At the r²SCAN+rVV10 level, Sr₂OBr₂ (Ibam, orthorhombic) shows an electron effective mass along the b axis of 0.32 m_0, an electron effective mass along the c axis of 0.39 m_0 and an electron mass parallel to the a-axis of 0.40 m_0.
At the r²SCAN level, Ac(CN₂)Br (P2₁/m, monoclinic) shows a mean atomic volume of 18.4 Å3/atom.
At the r²SCAN level, La₂YO₃ (P3̄m1, trigonal) shows a bulk modulus B of 135 GPa.
At the HSE level, V(CO₃)₂ (P1̄, triclinic) shows a theoretical smallest direct gap of 2.90 eV.
According to r²SCAN+rVV10, AgBi2Se3Cl (P21/m) has an electron effective mass of 0.29 m_0.
At the r²SCAN level, VMnFeAl (F4̄3m, cubic) shows a mean atomic volume of 13.3 Å3/atom.
According to r²SCAN, Cs₂KSc₃F₁₂ (R3̄m, rhombohedral) has an E_f of -3.89 eV/atom.
At the r²SCAN level, Tutton salt Rb₂Mg(SeO₄)₂·6H₂O shows a bulk modulus B of 25 GPa.
According to r²SCAN, Y₃CoPd (P2₁/m, monoclinic) has a mean atomic volume of 24.1 Å3/atom.
At the r²SCAN+U level, Li₂Ni(CO₃)₂ (P2₁/c, monoclinic) shows a shortest C–O distance of 1.28 Å, a shortest Li–O distance of 1.95 Å and a shortest Ni–O distance of 2.07 Å.
According to r²SCAN, Sr₂Zn₄SnSi₃ (P4̄m2, tetragonal) has a Fermi-level DOS projected onto Sr 4d orbitals (per eV per Sr atom) of 0.093, a Fermi-level DOS projected onto Zn 3d orbitals (per eV per Zn atom) of 0.008, a Fermi-level DOS projected onto Sn 5s orbitals (per eV per Sn atom) of 0.038, a Fermi-level DOS projected onto Sn 5p orbitals (per eV per Sn atom) of 0.26 and a Fermi-level DOS projected onto Si 3p orbitals (per eV per Si atom) of 0.24.
According to r²SCAN+rVV10, AuSn₂Te (R3̄m, rhombohedral) has an E_f of -0.16 eV/atom.